Simulation summary

We ran r²SCAN on r²SCAN+rVV10 geometries on a surface Zr atom (bonded to 6 O, and to Cl of the adsorbate; 1.7 Å below the adsorbate-free surface's top heavy atom) beside reacted HfCp2Cl2 (split into C10H10ClHf (on O) and Cl (on Zr)) on hydroxylated monoclinic ZrO2(-111), with 4.5 bridging OH per nm² (coverage 0.75 per nm²) (remark: other products may be lower) and found that its Bader charge of Zr (ground state) is 2.62 e and its Bader charge of Zr (with the core hole, counting its charge) is 2.65 e.
We ran optB88-vdW//rev-vdW-DF2 on Ta(CH$_{3}$)$_{3}$Cl$_{2}$(ads) → Ta(CH$_{3}$)$_{3}$Cl(ads) + Cl(ads) on Si-terminated TaSi$_{2}$(10$\bar{1}$2), CH$_{3}$-precovered at 6.5 nm⁻² (1.53 nm² surface supercell) (remark: the same calculation in rev-vdW-DF2 missed its lab check on clean surfaces' barriers; the saddle has no imaginary mode on a rigid slab; the surface itself rearranges; the layer rearranges into a higher form than its reference, and a lower one may exist) and found that its energy of the transition state relative to the gas-phase reactant is 1.31 eV.
When a C atom (in C2H5Zn; bonded to 2 H, C and Zn) of the adsorbed product of the step Ge-H* + ZnEt2 → Ge-ZnEt* + C2H6 on H-terminated Ge(100)-(2×1) (one H per dimer atom) (adsorbed at a surface density of 0.78 × 10¹⁴ per cm²) is calculated with HSE06 ΔSCF on r²SCAN+rVV10 geometries (remark: its lab check passed, but had no case like this; the product may have lower forms), the core-level C 1s binding energy (from the vacuum level of the adsorbate-free surface, calibrated to one measured line) is 288.39 eV.
We ran HSE06 on r²SCAN geometries on an In atom (bonded to 5 O; 3.97 Å from the defect) (the higher in coupling of 2 such) at an O vacancy holding one H (charge +1; as H on metal; the missing O was bonded to 3 In and 1 Zn; nearest metals In at 1.8 Å, In at 2.0 Å, Zn at 2.2 Å, In at 2.4 Å and In at 3.4 Å) in amorphous In-Zn oxide (In:Zn = 5:1) (remark: such values missed their lab check, which had only other elements; a learned potential made the glass; includes a lasting rearrangement of the glass) and found that its quadrupole coupling C_Q of ¹¹⁵In is 223 MHz.
We ran HSE06 on r²SCAN geometries on an In atom (bonded to 5 O at 2.06 to 2.28 Å) in amorphous In-Ga-Zn oxide (In:Ga:Zn = 4:1:1) (defect-free, quenched sample 7) (remark: such values missed their lab check, which had only other elements; a learned potential made the glass) and found that its quadrupole coupling C_Q of ¹¹⁵In is -84 MHz.
Experimentally, undoped PtAl2 (Fm-3m) has a band gap of 0 eV (a metal, no gap). When a free-standing 0.58 nm diameter [100] nanowire of PtAl2 in Fm-3m (9 atoms per repeat, as Al6Pt3) is calculated with RPBE on rescaled r²SCAN geometries, the calculated band gap is 0.27 eV.
When the formation of Ga(N(CH$_{3}$)$_{2}$)(C$_{2}$H$_{5}$)$_{2}$ and SiH$_{3}$CH$_{2}$CH$_{3}$ from Ga(C$_{2}$H$_{5}$)$_{3}$ and SiH$_{3}$N(CH$_{3}$)$_{2}$ by gas-phase ligand exchange is calculated with transition-state theory with Eckart tunneling on ωB97M-V//ωB97X-D3(BJ) (remark: not checked against measurements), the log10 of the rate constant in cm³ molecule⁻¹ s⁻¹ (100 °C, high-pressure limit) is -24.7, the log10 of the rate constant in cm³ molecule⁻¹ s⁻¹ (200 °C, high-pressure limit) is -23.0, the log10 of the rate constant in cm³ molecule⁻¹ s⁻¹ (300 °C, high-pressure limit) is -21.9 and the log10 of the rate constant in cm³ molecule⁻¹ s⁻¹ (400 °C, high-pressure limit) is -21.0.
We ran optB86b-vdW on monolayer InS isostructural with GaSe, on a monolayer of polar In$_{2}$S$_{3}$ isostructural with α-In$_{2}$Se$_{3}$ (1×1/1×1 supercell, strain on the polar layer, polarization pointing toward GaSe-type InS, which sits on the polar layer's fourfold-coordinated side) (remark: not checked against measurements) and found that its valence band maximum relative to the vacuum above is -5.703 eV and its conduction band minimum relative to the vacuum above is -4.869 eV.
When a freestanding (100)-oriented cubic fluorite CeO$_{2}$ (Fm-3m) film 6 cation layers thick (NH substituted for O on both faces, 1 per face per 29 Å² cell) is calculated with one-shot HSE06 on r²SCAN+rVV10 orbitals and geometries (remark: not checked against measurements; sensitive to the arrangement of H; the k-mesh can miss a band edge), the ionisation energy (mean of both faces) is 6.04 eV.
We ran r2SCAN on an O atom (bonded to 2 Ga and 1 Zn; 3.62 Å from the defect) at an O vacancy (charge 0; the missing O was bonded to 2 Ga and 1 Zn; nearest metals Ga at 1.5 Å, Ga at 1.6 Å, Zn at 2.4 Å, Zn at 3.1 Å and Ga at 3.2 Å) in gallium zinc oxide (amorphous, 2 Ga per 1 Zn) (remark: not checked against measurements; a learned potential made the glass; with the core hole its sign may differ) and found that its initial-state O 1s binding-energy shift (relative to its element's mean in the defect-free film) is 0.02 eV and its initial-state O 1s binding-energy shift (relative to the same atom without the defect) is -0.10 eV.
We ran BEEF-vdW on rev-vdW-DF2 geometries on an ordered monolayer of the sulfonic acid C6H6O3S (R-SO3H → RSO3* + H*, R = phenyl, H* on a surface anion) on adsorbate-free GaN(10$\bar{1}$0) (remark: this kind of calculation missed its lab check) and found that its packing density with the lowest energy per molecule (out of 2.43, 3.04 and 4.06) is 2.43 molecules/nm².
When the etch step (*O)2SiF2 + HF(g) + HF(g) → (*O)SiF3 + *OH + HF(g) (HF breaking the Si-O back bond, with a second HF as the proton's relay; once the site has reacted with 1 HF) on α-cristobalite SiO$_{2}$(101) at 4.9 NH$_{2}$/nm² (1.63 nm² supercell) is calculated with HSE06-D3(BJ)//r²SCAN+rVV10 with a ωB97M-V cluster correction (remark: r2SCAN+rVV10 missed its lab check on barriers; a higher saddle may lie on the way; the surface is metastable, as it has a lower form), the activation barrier (from the adsorbed state) is 1.49 eV, the transition-state energy (relative to the separated reactants) is 0.21 eV and the reverse barrier (from the adsorbed products) is 0.84 eV.